An inhibitor layer of butylsilane (bound by SiH3(nBu) → SiC4H11* + ½ H2) on clean (111) surface of copper (in-plane cell area 1.48 nm²) was studied in optB88-vdW//r²SCAN+rVV10 (remark: r2SCAN+rVV10 missed its lab check on layers' densities and losses), where its reaction energy per added molecule (from 0 to 0.7 per nm²) equals -0.72 eV, its reaction energy per added molecule (from 0.7 to 1.3 per nm²) equals -0.79 eV, its reaction energy per added molecule (from 1.3 to 2 per nm²) equals -1.07 eV, its reaction energy per added molecule (from 2 to 2.7 per nm²) equals -0.85 eV, its reaction energy per added molecule (from 2.7 to 3.4 per nm²) equals -0.81 eV and its reaction energy per added molecule (from 3.4 to 4 per nm²) equals -1.09 eV.
An inhibitor layer of (dimethylamino)dimethyl(octyl)silane (bound by SiMe2(nOct)(NMe2) + H* → SiC10H23* + C2H7N) on methyl-terminated amorphous SiO₂ with residual OH (2.8 Si-CH₃ and 1.4 OH per nm²), a model of SiOCH (in-plane cell area 1.45 nm²) was studied in ωB97M-V//r²SCAN+rVV10 (remark: r2SCAN+rVV10 missed its lab check on layers' densities and losses; one more molecule would fit; one patch of a glass that a learned potential made; the slab may have a lower form), where its reaction energy per added molecule (from 0 to 0.7 per nm²) equals -1.41 eV and its reaction energy per added molecule (from 0.7 to 1.4 per nm²) equals -0.34 eV.
An inhibitor layer of 3-hexyne (bound by hexyne → C6H9* + ½ H2) on clean (110) surface of molybdenum (in-plane cell area 1.54 nm²) was studied in rev-vdW-DF2//r²SCAN+rVV10 (remark: r2SCAN+rVV10 missed its lab check on layers' densities and losses), where its reaction energy per added molecule (from 0 to 0.7 per nm²) equals -3.53 eV, its reaction energy per added molecule (from 0.7 to 1.3 per nm²) equals -3.50 eV, its reaction energy per added molecule (from 1.3 to 2 per nm²) equals -3.33 eV, its reaction energy per added molecule (from 2 to 2.6 per nm²) equals -3.25 eV, its reaction energy per added molecule (from 2.6 to 3.3 per nm²) equals -1.72 eV and its reaction energy per added molecule (from 3.3 to 3.9 per nm²) equals -1.00 eV.
An ordered monolayer of the phosphonic acid C11H25O3P (R-PO(OH)2 → RPO3H* + H*, R = undecyl, H* on a surface anion) on bare (001)-oriented monoclinic HfO₂ surface was studied in rev-vdW-DF2 (remark: not checked against measurements; a small difference, which magnifies errors; at one density or more, includes a rearrangement of the surface; at one density or more, protons moved, so the layer isn't quite the equation's product), where its reaction energy per added molecule (on going from 2.53 to 3.79 per nm², negative if favourable) equals -3.7 eV.
An ordered monolayer of the thiol C12H26S (R-SH → RS* + ½ H2, R = dodecyl) on pristine (0001) facet of Ru was studied in rev-vdW-DF2 (remark: not checked against measurements; a small difference, which magnifies errors), where its reaction energy per added molecule (on going from 3.97 to 4.54 per nm², negative if favourable) equals -3.1 eV and its reaction energy per added molecule (on going from 4.54 to 5.29 per nm², negative if favourable) equals -2.7 eV.
An inhibitor layer of butylphosphonic acid (bound by BuPO3H2 + OH* → PC4H10O3* + H2O) on Cu₂O(100) with bridging OH at an areal density of 5.6/nm², standing in for copper's native oxide (in-plane cell area 1.43 nm²) was studied in r²SCAN+rVV10 (remark: this method missed its lab check on layers' densities and losses), where its reaction energy per added molecule (from 0 to 0.7 per nm²) equals -1.03 eV, its reaction energy per added molecule (from 0.7 to 1.4 per nm²) equals -1.46 eV, its reaction energy per added molecule (from 1.4 to 2.1 per nm²) equals -1.16 eV, its reaction energy per added molecule (from 2.1 to 2.8 per nm²) equals -1.51 eV, its reaction energy per added molecule (from 2.8 to 3.5 per nm²) equals -1.37 eV and its reaction energy per added molecule (from 3.5 to 4.2 per nm²) equals -1.36 eV.
An inhibitor layer of diethyl sulfide (bound by Et2S → C2H5S* + C2H5*) on clean (110) surface of tungsten (in-plane cell area 1.48 nm²) was studied in r²SCAN+rVV10 (remark: this method missed its lab check on layers' densities and losses), where its reaction energy per added molecule (from 0 to 0.7 per nm²) equals -3.65 eV, its reaction energy per added molecule (from 0.7 to 1.3 per nm²) equals -3.65 eV, its reaction energy per added molecule (from 1.3 to 2 per nm²) equals -3.35 eV, its reaction energy per added molecule (from 2 to 2.7 per nm²) equals -2.54 eV and its reaction energy per added molecule (from 2.7 to 3.4 per nm²) equals -0.93 eV.
Within ωB97M-V//r²SCAN+rVV10, an inhibitor layer of imidazole (bound by imidazole → imidazole*) on amorphous Al2O3 with 7.2 OH per nm² (1.11 nm² cell) (remark: r2SCAN+rVV10 missed its lab check on layers' densities and losses; one patch of a glass that a learned potential made; the slab has a lower form) is found to have a reaction energy per added molecule (from 0 to 0.9 per nm²) of -1.59 eV.
Within r²SCAN+rVV10 on rev-vdW-DF2 geometries, an ordered monolayer of the sulfonic acid C4H10O3S (R-SO3H → RSO3* + H*, R = butyl, H* on a surface anion) on bare (001)-oriented monoclinic WO₃ surface (remark: not checked against measurements; a small difference, which magnifies errors; at one density or more, protons moved, so the layer isn't quite the equation's product) is found to have a reaction energy per added molecule (on going from 1.84 to 3.69 per nm², negative if favourable) of -1.6 eV.
An inhibitor layer of ethanol (bound by EtOH → C2H5O* + ½ H2) on bare TiN(100) (1.78 nm² cell) was studied in optB88-vdW//r²SCAN+rVV10 (remark: r2SCAN+rVV10 missed its lab check on layers' densities and losses), where its reaction energy per added molecule (from 4.5 to 5.6 per nm²) equals -1.66 eV, its reaction energy per added molecule (from 5.6 to 6.2 per nm²) equals -0.99 eV, its reaction energy per added molecule (from 6.2 to 6.7 per nm²) equals -1.39 eV and its reaction energy per added molecule (from 6.7 to 7.3 per nm²) equals -0.20 eV.
An inhibitor layer of aniline (bound by aniline → C6H6N* + H*) on pristine C54-TiSi₂(001) (in-plane cell area 1.57 nm²) was studied in optB88-vdW//r²SCAN+rVV10 (remark: r2SCAN+rVV10 missed its lab check on layers' densities and losses; its electronic state is in doubt; the full layer is bonded otherwise than a lone molecule; the slab has a lower form), where its reaction energy per added molecule (from 4.5 to 5.1 per nm²) equals -0.71 eV.
Within optB88-vdW on rev-vdW-DF2 geometries, an ordered monolayer of the phosphonic acid C12H27O3P (R-PO(OH)2 → RPO3* + H2, R = dodecyl) on pristine (111) facet of Au (remark: not checked against measurements; without the herringbone reconstruction; a small difference, which magnifies errors) is found to have a reaction energy per added molecule (on going from 3.43 to 3.92 per nm², negative if favourable) of -0.5 eV and a reaction energy per added molecule (on going from 3.92 to 4.58 per nm², negative if favourable) of -0.1 eV.